Calculated properties

bare Mo(110) surface, surface Mo atom (bonded to 10 Mo, and to Cl and Hf of the adsorbate; 0.1 Å above the adsorbate-free surface's top heavy atom; one of 4 alike) beside intact adsorbed HfCl4, coverage 0.89 × 10¹⁴ cm⁻² by r2SCAN on r2SCAN+rVV10 geometries → atoms-in-molecules (AIM) charge on Mo in the ground state 0.07 e, atoms-in-molecules (AIM) charge on Mo with the core vacancy present and its charge counted -0.37 e, initial-state ΔBE(Mo 3d5/2) range across like atoms (max − min) 0.33 eV